First-principles data

PBE0-D3(BJ)//ωB97X-D3(BJ) gives vapor-phase SiF2 insertion into a bond of TiCl4 producing Ti(SiClF2)Cl3 (remark: the same calculation in ωB97M-V missed its lab check on transition metals' reaction enthalpies) an enthalpy of reaction at 298 K of -77.8 kJ mol⁻¹.
LAK + Boltzmann transport gives θ-CuAl2(110) (Al-terminated) with one Ti_ads per cell (cut with its top layer 1.35 Å above the next (Al) layer, termination variant 1, 163 Å² surface cell) (remark: the same calculation in r2SCAN missed its lab check on pure metals) a diffuse scattering fraction 1 - p (0 for specular scattering) of 0.581, a (ρ_film − ρ_0)·t/2 for a thick film with two identical surfaces, averaged over current directions of 7.81 μΩ cm nm, a (ρ_film − ρ_0)·t/2 for a thick film with two identical surfaces, j ∥ [001] of 6.81 μΩ cm nm, a (ρ_film − ρ_0)·t/2 for a thick film with two identical surfaces, j ∥ [1-10] of 8.81 μΩ cm nm, a diffuse scattering cross section per defect of 31.0 Å² and a Δ(ρd) at 1 defect/nm², relative to the clean surface of 4.16 μΩ cm nm.
PBEsol with spin–orbit coupling + Landauer transport predicts that the Σ77 (8-23)[11-2] symmetric tilt grain boundary in bcc W (remark: the same calculation in r2SCAN missed its lab check) has a specific resistance (resistance × area) of 1.73 fΩ m², a mean electron reflection probability of 58.0 % and a conductance per area from the Landauer formula of 0.3354 ×10¹⁵ S/m².
PBE0-D3(BJ)/SMD//B3LYP-D4 predicts that the aqueous cleavage of the Si-O bond of Si(OH)2F-OSi(OH)3 (a cluster model of SiO2) by HF2⁻ (3 further explicit waters, etchant at 1 mol/L, associative path) (remark: this method missed its lab check) has a Gibbs free energy of the reactant complex relative to the separated reactants at 25 °C of -14.9 kJ mol⁻¹, a Gibbs energy of activation for TS1 measured from the separated reactants (Si-F formation and H transfer, 25 °C) of 17.4 kJ mol⁻¹, a ΔG(INT1, adduct) at 25 °C relative to separated reactants of -1.0 kJ mol⁻¹, a relative Gibbs energy of the adduct INT2 (25 °C, separated reactants as zero) of 22.3 kJ mol⁻¹, a G(TS3, Si-O breaking) − ΣG(isolated reactants) at 25 °C of 34.3 kJ mol⁻¹ and a Gibbs free energy change from the separated reactants to the product complex at 25 °C of -11.7 kJ mol⁻¹.